non-crystalline silicon aluminum barium oxynitride (Si0.7Al0.23Ba0.07O0.479N0.89); r²SCAN with HSE06's shift (remark: a learned potential made the glass); computed optical band gap (Tauc): 4.60 eV; RI at 633 nm: 1.886
non-crystalline silicon calcium oxynitride (Si0.63Ca0.37O0.621N0.673); r²SCAN with HSE06's shift (remark: a learned potential made the glass); computed optical band gap (Tauc): 4.98 eV; RI at 633 nm: 1.854
non-crystalline aluminum silicon oxynitride (Al0.7Si0.3O0.967N0.455); r²SCAN with HSE06's shift (remark: a learned potential made the glass); computed optical band gap (Tauc): 4.88 eV; RI at 633 nm: 1.792
amorphous Si39Ca34Al27 oxide; r²SCAN with HSE06's shift (remark: a learned potential made the glass); computed optical band gap (Tauc): 6.24 eV; RI at 633 nm: 1.630